DFT results

With rev-vdW-DF2//r²SCAN+rVV10, we obtain for the etch step (*Si)2(*SiI)SiI → the surface without it + SiI2(g) (SiI2 leaving, with its neighbour's I) on Si(100)-(2×1) surface with every surface dimer terminated by one I per atom (surface unit cell of 1.18 nm²) (remark: r2SCAN+rVV10 missed its lab check on desorption; a ligand bridges two atoms, which the equation doesn't show; for the first to leave a perfect terrace; includes the strain of a crowded layer; the product is barely a minimum) an E_des of the gaseous product of 0.75 eV. Calculations on the reaction O-H* + O-Mn(EtCp)* → (O)2Mn* + EtCpH (later ligand exchange; following O-H* + Mn(EtCp)2 → O-Mn(EtCp)* + EtCpH; the grafted Mn is bonded to one O and one OH of the surface) on amorphous SiO2 with 4.1 OH per nm² (1.45 nm² cell) with r²SCAN+rVV10 (remark: not checked against measurements; one patch of a glass that a learned potential made; the reference surface isn't in its lowest form) yield a product desorption energy of 1.33 eV.